First-principles data

Compound & Symmetry & Functional & Cell volume per atom [Å³ per atom] \\
\hline
TiSnTe$_4$ & #156 & r2SCAN+rVV10 & 30 \\